First-principles data

Compound; Case; Method; Remark; ¹⁷O C_Q [MHz]; EFG asymmetry parameter η
low-density amorphous InGaZnO₄ (5.24 g/cm³); "O atom (bonded to 2 Ga and 1 Zn; 3.34 Å from the defect) at an O vacancy (charge 0; the missing O was bonded to 2 Ga and 1 Zn; nearest metals Ga at 1.4 Å, Ga at 1.6 Å, Zn at 2.2 Å, Ga at 3.3 Å and In at 3.3 Å)"; r²SCAN; "such values missed their lab check; a learned potential made the glass"; 3.88; 0.84